crystal & case & functional & remark & result \\
\hline
(111) surface of iridium with 25% of its fcc hollows occupied by oxygen in a 2×2 superstructure & N atom (in C6H19N3Si; bonded to 2 C and Si, and to Ir of the surface) of reacted SiH(NMe2)3 (rearranged), coverage 0.98 per nm² & PBEsol ΔSCF on r2SCAN+rVV10 geometries & its lab check passed, but had no case like this; other products may be lower & N 1s core-level binding energy relative to E_F (calibrated against one experimental peak) 399.49 eV \\
bare AlN(10-10) & surface N atom (bonded to H and 3 Al; level with the adsorbate-free surface's top heavy atom) beside reacted iPrOH (split into C3H7O (on Al) and H (on N)), coverage 1.08 per nm² & HSE06 ΔSCF on r2SCAN+rVV10 geometries & its lab check passed, but had no case like this; other products may be lower & N 1s core ionization energy (relative to the vacuum level of the surface with no adsorbate, calibrated using one experimental peak) 402.17 eV; N 1s binding energy shift relative to the substrate peak 1.05 eV \\
bare Mo(110) slab & N atom (bonded to 3 H, and to Mo of the surface) of intact adsorbed NH3, coverage 0.89 per nm² & PBEsol ΔSCF on r2SCAN+rVV10 geometries & - & N 1s core-level binding energy relative to E_F (calibrated against one experimental peak) 400.06 eV \\
TiN(100) (clean surface) & N atom (in C2H6N; bonded to 2 C, and to Ti of the surface) of the adsorbed product of the step SiMe3(NMe2) → SiMe3* + NMe2*, coverage 0.86 per nm² & r2SCAN ΔSCF on r2SCAN+rVV10 geometries & its lab check passed, but had no case like this; the product may have lower forms; the hole is probably overscreened in this small cell & N 1s core-level binding energy relative to E_F (calibrated against one experimental peak) 397.98 eV; N 1s binding energy shift relative to the substrate peak 0.76 eV; core-hole screening contribution to the N 1s BE shift relative to the substrate signal 1.06 eV \\
pristine β-Si3N4(0001) & surface N atom (bonded to 3 Si, and to B of the adsorbate; 0.1 Å below the adsorbate-free surface's top heavy atom) beside intact adsorbed BCl3, coverage 0.67 per nm² & r2SCAN ΔSCF on r2SCAN+rVV10 geometries & its lab check passed, but had no case like this; the surface is metastable, as it has a lower form; at best metastable, as a reacted form is lower & N 1s core ionization energy (relative to the vacuum level of the surface with no adsorbate, calibrated using one experimental peak) 404.76 eV; N 1s binding energy shift relative to the substrate peak 2.12 eV; initial-state contribution to the N 1s core-level shift relative to the substrate peak 2.03 eV; core-hole screening contribution to the N 1s BE shift relative to the substrate signal 0.09 eV \\
a-SiO2 (4.1 OH/nm²) & N atom (in a molecule with no bond to the surface; bonded to H, C and Si) of intact adsorbed SiH2(NHtBu)2, coverage 0.69 per nm² & PBEsol ΔSCF on r2SCAN+rVV10 geometries & its lab check passed, but had no case like this; one small patch, and a learned potential made the glass; the surface is metastable, as it has a lower form & N 1s core ionization energy (relative to the vacuum level of the surface with no adsorbate, calibrated using one experimental peak) 403.46 eV \\
bare TiO2 anatase (101) surface & N atom (in C2H6N; bonded to 2 C, and to Ti of the surface) of the adsorbed product of the step Hf(NMe2)4 → Hf(NMe2)3* + NMe2*, coverage 0.86 per nm² & r2SCAN ΔSCF on r2SCAN+rVV10 geometries & its lab check passed, but had no case like this; the product may have lower forms & N 1s core ionization energy (relative to the vacuum level of the surface with no adsorbate, calibrated using one experimental peak) 402.87 eV \\
gaseous (tert-butylimido)tris(ethylmethylamido)tantalum (Ta(NtBu)(NEtMe)3) & N atom (bonded to 2 C and Ta; one of 3 alike), isolated molecule & PBEsol ΔSCF on r2SCAN+rVV10 geometries & its lab check passed, but lacked some of these elements & N 1s binding energy (referenced to the vacuum level, calibrated to one measured line) 403.15 eV; shift in N 1s core ionisation energy relative to nitrogen attached to 3 H in NH3 gas -2.37 eV \\